Calculations on the (110) facet of Ga4Sb3As (No. 121) (Ga2SbAs-terminated, with Ga beneath, from the bulk band edges) with HSE06 yield a CBM depth below vacuum of 3.98 eV. With r2SCAN, we obtain for a random solid solution of Gd0.25In1.75O3 (No. 206) an average sphere-integrated spin moment magnitude per Gd atom of 6.83 μB. With r2SCAN, we obtain for the (100) facet of Cr3IrN (No. 221) (CrIr-terminated, with Cr2N beneath) an E_vac − EF of 4.22 eV. With r2SCAN with HSE06 band edges, we obtain for a H interstitial (H(i)) in CuNbS3 (No. 62) an ε(1+/0) − Ev of 0.91 eV and a donor ionization energy (1+/0) of 0.10 eV.